Computed values

Formula & Space group & System & Method & Remark & ΔEf [eV] \\
\hline
Al4 Ga1 P5 & Imm2, orthorhombic & neutral P(Al) (site 2 of 2), 30-atom cell, from the pure elements & GGA-PBE & - & 3.0 \\
LiAlCo4Se8 & F-43m & neutral Se vacancy (next to 1 Al and 3 Co), 28-atom cell, from the pure elements & revPBE & doubtful: it includes the strain energy of another functional's geometry & 2.4 \\
Al1 N2 O1 Ta1 & Cc, monoclinic & neutral Oᵢ, 40-atom cell, from the pure elements & SevenNet-0 (machine-learned potential) & - & 0.1 \\
silver indium telluride (AgInTe₂) & R3m, rhombohedral & neutral V(In), 28-atom cell, from the pure elements & PET-OMAD-S (machine-learned potential) & - & 1.5 \\